Simulation summary

| Compound | Space group | System | Method | Remark | Result | observed |
|---|---|---|---|---|---|---|
| free-standing 2H-WSe2 monolayer with Ca at the W site | - | - | HSE | such values missed their lab check | (0/−) charge transition level above the VBM 0.88 eV; (0/−) charge transition level below the CBM 1.20 eV; (0/-1) charge transition level relative to the vacuum level -4.60 eV; (−/2−) charge transition level above the VBM 1.91 eV; (−/2−) charge transition level below the CBM 0.17 eV; (-1/-2) charge transition level relative to the vacuum level -3.57 eV | - |
| interstitial titanium impurity in amorphous hydrogenated silicon-rich nitride (SiN:H, 13% H) | - | average of the lowest-energy sites of the cells | DD-PBE0 on r²SCAN geometries | not checked against measurements; the glass is a bond-switching model; the guest binds to a flaw of the glass in some cells | (3+/2+) charge transition level above the VBM 0.13 eV | - |
| wurtzite AlN | P63mc | Ge on Al's site next to Ti on Al's site, in its lowest form at each charge | DD-r²SCAN | its two charges lie on unlike sites or axes; not checked against measurements | (+/−) charge transition level above the VBM 5.00 eV; rate of change with pressure of ET − EV for the (+1/-1) level 19 meV/GPa; pressure coefficient of the (+1/-1) transition level relative to the conduction band, as depth below the CBM 24 meV/GPa | - |
| isolated Ni atom dissolved in compacted a-SiO2 | - | average of the lowest-energy sites of the cells | r²SCAN | not checked against measurements; the glass is a bond-switching model; charge or spin leaves the guest in some cells; an electronic state is unsure; inside a band | (3+/2+) charge transition level above the VBM -1.17 eV | - |
| alpha-BeO | - | Ir replacing Be | HSE | spin-orbit coupling matters here, and is left out; less sure for a partly filled d or f shell; the host's gap may be too narrow | (0/−) charge transition level above the VBM 5.56 eV; (0/−) charge transition level below the CBM 4.00 eV; (−/2−) charge transition level above the VBM 6.52 eV; (−/2−) charge transition level below the CBM 3.04 eV; (2−/3−) charge transition level above the VBM 7.39 eV; (2−/3−) charge transition level below the CBM 2.17 eV | - |
| free-standing 2H-MoS2 monolayer with P at the Mo site | - | - | r²SCAN+rVV10 | such values missed their lab check | (+/0) charge transition level above the VBM 0.10 eV; (+/0) charge transition level below the CBM 1.67 eV; (+1/0) charge transition level relative to the vacuum level -6.06 eV; (0/−) charge transition level above the VBM 1.00 eV; (0/−) charge transition level below the CBM 0.77 eV; (0/-1) charge transition level relative to the vacuum level -5.16 eV | - |
| rutile SnO2 | P42/mnm | Co on Sn's site, net spin 3 μB at charge 0 and 4 μB at charge -1, in a metastable form at charge 0 | DD-r²SCAN | - | (0/−) charge transition level above the VBM 1.00 eV; (0/−) charge transition level below the CBM 2.99 eV | - |
| anatase TiO2 | I41/amd | N on O's site, net spin 1 μB at charge 0 and 0 μB at charge -1 | HISS | one charge is never the lowest (negative U); this method missed its lab check | (0/−) charge transition level above the VBM 2.38 eV; (0/−) charge transition level below the CBM 2.09 eV | TiO2 (phase not stated): defect level above the valence band 700 meV (for N, acceptor, N 2p states), defect level above the valence band 750 meV, or 0.75 eV (for N, acceptor, N 2p states) |
| ZnGaInO4 | P2/m | Li replacing Zn complexed with N replacing O, cation-ordered model, O sublattice site surrounded by 2 Ga + 2 Zn at 2.03 Å on average, spin moment 2 μB at charge +2 and 1 μB at charge +1, higher-energy local minimum at charge +1 | DD-r²SCAN | one charge is never the lowest (negative U) | (2+/+) charge transition level above the VBM 1.84 eV; (2+/+) charge transition level below the CBM 2.24 eV | - |
| GaSb | - | Ga vacancy, overall spin moment 1 μB when the defect charge is -2, 0 μB when it is -3 | HSE | - | (2−/3−) charge transition level above the VBM 0.45 eV; (2−/3−) charge transition level below the CBM 0.32 eV | - |
| BN | F-43m | interstitial Au | DD-RSH-CAM | a lower state may be missing; not converged with the cell's size; spin-orbit coupling matters here, and is left out; less sure for a partly filled d or f shell; the guest may have taken a host atom's site; this method missed its lab check | (2+/+) charge transition level above the VBM 1.27 eV; (2+/+) charge transition level below the CBM 5.27 eV; (+/−) charge transition level above the VBM 3.38 eV; (+/−) charge transition level below the CBM 3.16 eV | - |
| m-ZrO2 | - | Sr replacing Zr, overall spin moment 1 μB when the defect charge is +1, 0 μB when it is 0 | HISS | the same atoms are lower as another defect; this method missed its lab check | (+/0) charge transition level above the VBM 1.28 eV; (+/0) charge transition level below the CBM 4.86 eV | - |
| InAlP2 | P-4m2 | B on P's site | r²SCAN with HSE06 band edges | - | (0/−) charge transition level above the VBM 0.51 eV; (0/−) charge transition level below the CBM 1.75 eV; (−/2−) charge transition level above the VBM 1.11 eV; (−/2−) charge transition level below the CBM 1.16 eV | - |
| 4H-SiC | P6_3mc | F replacing C complexed with Ti replacing Si, ground-state structure at each charge state q | DD-r²SCAN | not checked against measurements | (3+/+) charge transition level above the VBM 1.14 eV; rate of change with pressure of ET − EV for the (+3/+1) level -2 meV/GPa; pressure coefficient of the (+3/+1) transition level relative to the conduction band, as depth below the CBM 5 meV/GPa | - |
| β-Si3N4 | - | Hf replacing Si complexed with interstitial O, ground-state structure at each charge state q | r²SCAN | not checked against measurements | (0/2−) charge transition level above the VBM 1.61 eV; rate of change with pressure of ET − EV for the (0/-2) level 2 meV/GPa; pressure coefficient of the (0/-2) transition level relative to the conduction band, as depth below the CBM 12 meV/GPa | - |
| monoclinic HfO2 | P2_1/c | F replacing O complexed with Ti replacing Hf, 3-coordinate O site, mean O–Hf bond length 2.08 Å, spin-only moments 0 μB (charge +1) and 1 μB (charge 0), charge 0 in a higher-lying local minimum | HISS | this method missed its lab check | (+/0) charge transition level above the VBM 3.50 eV; (+/0) charge transition level below the CBM 3.08 eV | - |